We ran Boltzmann equation in r2SCAN+rVV10 on CuIn5S8 (space group F-43m) (temperature: 300) and found that its mean κ_lat at T = 300 K obtained by solving the phonon Boltzmann equation with r2SCAN force constants is 4.26 W/mK, its lowest directional κL at 300 K (r2SCAN, phonon BTE) is 4.26 W/mK, its κL,max/κL,min at 300 K (r2SCAN, BTE) is 1.00 and its average frequency-normalised phonon broadening at 300 K from r2SCAN including dispersion interactions is 2.4 %.
We ran Boltzmann equation in r2SCAN+rVV10 on BiIrS (space group No. 198) (temperature: 300, grain: 20) and found that its mean κ_lat at T = 300 K obtained by solving the phonon Boltzmann equation with r2SCAN force constants is 18.75 W/mK, its lowest directional κL at 300 K (r2SCAN, phonon BTE) is 18.75 W/mK, its κL,max/κL,min at 300 K (r2SCAN, BTE) is 1.00, its average phonon linewidth-to-frequency ratio at 300 K from the Boltzmann transport equation with r2SCAN is 0.24 %, its Wigner coherence term as a fraction of the total lattice thermal conductivity at 300 K (r2SCAN, Boltzmann transport) is 0.26 % and its orientationally averaged lattice thermal conductivity κ_lat for 20 nm grains at 300 K from the Boltzmann transport equation with r2SCAN is 2.98 W/mK.
When Ga2Al4O9 (space group No. 12) (temperature: 300, grain: 20) is calculated with Boltzmann equation in r2SCAN, the mean κ_lat at T = 300 K obtained by solving the phonon Boltzmann equation with r2SCAN force constants is 20.31 W/mK, the lowest directional κL at 300 K (r2SCAN, phonon BTE) is 17.66 W/mK, the κL,max/κL,min at 300 K (r2SCAN, BTE) is 1.26, the average phonon linewidth-to-frequency ratio at 300 K from the Boltzmann transport equation with r2SCAN is 0.85 %, the Wigner coherence term as a fraction of the total lattice thermal conductivity at 300 K (r2SCAN, Boltzmann transport) is 3.62 % and the direction-averaged κL (r2SCAN, 300 K, 20 nm grains) is 5.74 W/mK.
When K2PtS2 (space group Immm) (temperature: 300) is calculated with Boltzmann equation in r2SCAN+rVV10, the mean κ_lat at T = 300 K obtained by solving the phonon Boltzmann equation with r2SCAN force constants is 4.32 W/mK, the lowest directional κL at 300 K (r2SCAN, phonon BTE) is 2.12 W/mK, the κL,max/κL,min at 300 K (r2SCAN, BTE) is 4.08, the average phonon linewidth-to-frequency ratio at 300 K from the Boltzmann transport equation with r2SCAN is 1.90 % and the Wigner coherence term as a fraction of the total lattice thermal conductivity at 300 K (r2SCAN, Boltzmann transport) is 2.22 %.